First-principles data

compound; symmetry; case; theory; remark; result
aqueous-phase reaction in which peroxyacetic acid oxidizes the Ge-Ge bond of the germanium model cluster Ge(GeH3)(OH)F-GeH3; -; 3 further explicit waters, etchant at 1 mol/L, multistep oxidation; PBE0-D3(BJ)/SMD//B3LYP-D4; this method missed its lab check; "Gibbs energy of the reactant complex relative to the separated reactants (25 °C) 15.5 kJ/mol; Gibbs energy of the first transition state relative to the separated reactants (Ge-O forms and 3 H transfers, 25 °C) 49.8 kJ/mol; Gibbs energy of the intermediate relative to the separated reactants (adduct, 25 °C) 43.2 kJ/mol; Gibbs energy of the second transition state relative to the separated reactants (Ge-O forms, Ge-Ge breaks, O-O breaks and H transfer, 25 °C) 85.5 kJ/mol; Gibbs energy of the product complex relative to the separated reactants (25 °C) -353.3 kJ/mol"
solid Ni(C8H16N3S2)2 (C8H16N3S2 has SMILES CCN(CC)C([S-])=NC(=S)N(C)C); -; molecular crystal, space group P21/c, 2 formula units per primitive cell; PBE0-D4//rev-vdW-DF2; the same calculation in rev-vdW-DF2 missed its lab check on differences between like compounds; sublimation enthalpy at 298 K 196.0 kJ/mol
Ag_2 on Mo(110)-(2×1)-O (0.5 ML, threefold hollow sites); -; -; r2SCAN+rVV10; "this method missed its lab check; reactions weren't searched for, so a lower one may exist"; energy of a form that breaks surface bonds, relative to the lowest intact form -0.28 eV
gas-phase conversion of BBrI2 to BI3 via protonolysis by HI with release of HBr; -; -; transition-state theory with Eckart tunneling on CCSD(T)//ωB97X-D3(BJ); "the same calculation in ωB97M-V missed its lab check on rates; its basis overbinds saddles with such heavy atoms, so the barrier is probably too low"; "log10 of the rate constant in cm³ molecule⁻¹ s⁻¹ (100 °C, high-pressure limit) -25.6; log10 of the rate constant in cm³ molecule⁻¹ s⁻¹ (200 °C, high-pressure limit) -23.1; log10 of the rate constant in cm³ molecule⁻¹ s⁻¹ (300 °C, high-pressure limit) -21.4; log10 of the rate constant in cm³ molecule⁻¹ s⁻¹ (400 °C, high-pressure limit) -20.2"
amorphous multicomponent oxide with In, Ga and Zn cations in a mole ratio of 5:1:3; -; "O atom (bonded to 2 In and 1 Ga; 2.68 Å from the defect) at interstitial H (charge -1; as a hydroxyl; nearest metals Zn at 2.6 Å, In at 2.6 Å, Ga at 2.6 Å, Zn at 2.6 Å and Ga at 2.7 Å)"; LAK on r2SCAN geometries; "such values missed their lab check; a learned potential made the glass; it may ionize in a larger cell; metals trap two of the electrons, and in HSE06 such forms are almost never as stable as charge +1; includes a lasting rearrangement of the glass; the sign means little, as η is near 1"; quadrupole coupling C_Q of ¹⁷O 4.80 MHz
Pt(CH2CCH2) on Pt(111); -; -; RPBE//rev-vdW-DF2; the same calculation in rev-vdW-DF2 missed its lab check; formation energy (against Pt(s), CH4(g) and H2(g)) 4.19 eV
Al8SbAs7; F-43m; interstitial F, an ordered alloy; DD-RSH-CAM; "a lower state may be missing; this method missed its lab check"; "highest stable charge 1 e; lowest stable charge -1 e"
the gas-phase dissociative ionization e⁻ + MoCl2(NMe2) → MoCl2 + NMe2⁺ (rearranged) + 2 e⁻; -; -; B2GP-PLYP-D3(BJ)//ωB97X-D3(BJ); not checked against measurements; thermochemical threshold energy at 0 K 9.29 eV
short-circuited Rh(111)/Hf0.5Zr0.5O2(111)/Rh(111) capacitor with the film in the ferroelectric Pca2_1 phase; -; 6 cation planes thick, ordered alloy, fcc Rh strained to fit the film, abrupt single-domain model, polarization counted from cubic fluorite, with 1/2 O added and 1/2 H added for each outermost cation at its top interface; r2SCAN+rVV10; "not checked against measurements; such voltages were far off in lab checks, mostly with the wrong sign"; built-in voltage (top electron barrier minus bottom, at zero displacement field) 0.21 V
amorphous In-Zn oxide (In:Zn = 2:1); -; "In atom (bonded to 5 O; 2.48 Å from the defect) at an O vacancy (charge +2; the missing O was bonded to 4 In; nearest metals In at 2.4 Å, In at 2.5 Å, In at 2.5 Å, In at 2.7 Å and Zn at 3.5 Å)"; LAK on r2SCAN geometries; "such values missed their lab check, which had only other elements; a learned potential made the glass; the sign means little, as η is near 1"; quadrupole coupling C_Q of ¹¹⁵In -233 MHz
Ir(111) surface with a quarter monolayer of fcc-hollow O ((2×2) ordered) after taking up 23.6 F per nm²; -; reaction 1/2 F2(g) → F(surface), 1.02 nm² cell; RPBE//r2SCAN+rVV10; "r2SCAN+rVV10 missed its lab check; a rebuilt layer, which a real surface needn't reach"; "mean reaction energy (from zero up to this coverage) -1.66 eV; mean reaction energy (from 15.7 per nm² up to this coverage) -1.49 eV"
polar orthorhombic (Pca21) HfO2 with La on 6.25% of the cation sites and Nb on 6.25% of the cation sites; -; (001) film at -2% biaxial strain, one quasi-random Hf28La2Nb2O64 cell, lowest unconstrained path found for polarization reversal in 32 formula units; HSE06 on r2SCAN+rVV10 geometries; -; calculated band gap (at the transition state) 4.53 eV
α-cristobalite SiO2(101) with a single-silanol density of 4.9 nm⁻²; -; "reaction O-Sn(NMe2)(OH)2* + H2O → O-Sn(OH)3* + HNMe2 (co-reactant's ligand exchange; following O-H* + Sn(NMe2)4 → O-Sn(NMe2)3* + HNMe2 and then O-Sn(NMe2)3* + H2O → O-Sn(NMe2)2(OH)* + HNMe2 and then O-Sn(NMe2)2(OH)* + H2O → O-Sn(NMe2)(OH)2* + HNMe2; the grafted Sn is bonded to one O of the surface), 1.63 nm² cell"; HSE06-D3(BJ)//r2SCAN+rVV10 with a ωB97M-V cluster correction; not checked against measurements; "adsorption energy before reaction (negative if bound) -0.67 eV; reaction energy (from the separated reactants to the separated products) -0.04 eV; reaction energy (from the separated reactants to the adsorbed products, before desorption) -1.32 eV; desorption energy of the gaseous product 1.29 eV"
wurtzite GaN; -; B_Ga-B_Ga pair, charge +1, C1 symmetry, local vibrational mode: the 6th highest of 13 found about its light atoms; r2SCAN; "further local modes may be missing; may lie within the host's longitudinal optical band"; "share of the mode's kinetic energy (on the defect's B with the shorter distance to its nearest N) 0.48; share of the mode's kinetic energy (on an N 1.53 Å from the defect's B) 0.12; share of the mode's kinetic energy (on an N 1.52 Å from the defect's B, the higher in share of 2 such) 0.10; share of the mode's kinetic energy (on an N 1.52 Å from the defect's B, the lower in share of 2 such) 0.09; share of the mode's kinetic energy (on the defect's B with the longer distance to its nearest N) 0.03; share of the mode's kinetic energy (on an N 1.66 Å from the defect's B) 0.02"
antipolar orthorhombic (Pbca) Hf0.25Zr0.75O2 with Si on 3.12% of the cation sites; -; stress-free, one quasi-random Zr24Hf7SiO64 cell; r2SCAN; not checked against measurements; calculated band gap (counting any defect levels) 4.15 eV
cubic HfC; Fm-3m, No. 225; in shear on (111) along [11-2], other stresses relaxed; r2SCAN; -; "strain normal to the plane (at 1.4% shear strain) 0.0 %; strain normal to the plane (at 3.5% shear strain) 0.1 %; strain normal to the plane (at 7% shear strain) 0.4 %; strain normal to the plane (at 10.5% shear strain) 0.9 %; strain normal to the plane (at 14% shear strain) 1.5 %; strain normal to the plane (at 17.5% shear strain) 2.3 %"